Compound, Case, Functional, Remark, Mean bond length ⟨r⟩ of the stretching bonds [Å]
Q³ α-cristobalite SiO2(101) surface (4.9 SiOH nm⁻²), "band of the Si-O stretch of OH bonded to Si (mixed with the motion of the slab's own bonds; 2 modes per cell) at the reacting site after the step O-MoCl4* + SiH4 → O-MoHCl3* + SiH3Cl (earlier: MoCl5 binds at O-H and loses Cl as HCl), 1.6 nm² per periodic cell", r²SCAN+rVV10, the product may have lower forms, 1.621